| Crystal | Symmetry | Theory | Result |
|---|---|---|---|
| hexagonal Al₄Ca₃Si₂ | P6̄2m, No. 189 | r²SCAN | interband ε2 at 3 eV 19; interband ε2 at 5 eV 4.8 |
| monoclinic BaBr₆K₂Rb₃ | C2/m, No. 12 | r2SCAN+rVV10 | interband ε2 at 0.5 eV 0.55; interband ε2 at 0.75 eV 0.24; interband ε2 at 1 eV 0.23; interband ε2 at 1.25 eV 1.4; interband ε2 at 1.5 eV 0.91; interband ε2 at 2 eV 0.26 |